Simulation summary

r²SCAN gives NaPd3Hg5 [P6/mmm, hexagonal] a net magnetic moment of 0.00 μB/atom. r2SCAN+D3 predicts that BiZrTe3 [R3m, rhombohedral] (remark: the magnetic order is undecided) has a net magnetic moment of 0.07 μB/atom. HSE06+D3 gives C10H17 [P-1, triclinic] a net magnetic moment of 0.00 μB/atom. r2SCAN+rVV10 predicts that Cs2HgGe [Cmcm, orthorhombic] has a net magnetic moment of 0.00 μB/atom. HSE predicts that Tl2ZnSiTe4 [I-42m, tetragonal] has a net magnetic moment of 0.00 μB/atom. r²SCAN predicts that BiTa3S6 [P-62m, hexagonal] has a net magnetic moment of 0.00 μB/atom. r2SCAN+U gives Bi2Ti2O7 [Ima2, orthorhombic] a net magnetic moment of 0.00 μB/atom. r²SCAN gives Ba6Bi7O21 [R-3, rhombohedral] a net magnetic moment of 0.00 μB/atom. r²SCAN gives Ca3IrN3 [Cmcm, orthorhombic] a net magnetic moment of 0.00 μB/atom. r²SCAN predicts that V2N [P4_2/mnm, tetragonal] (remark: the magnetic order is undecided) has a net magnetic moment of 0.00 μB/atom. HSE gives YNb3O6 [R32] a net magnetic moment of 0.00 μB/atom. r2SCAN+rVV10 gives Rb8In27Sb19 [R3, rhombohedral] a net magnetic moment of 0.00 μB/atom.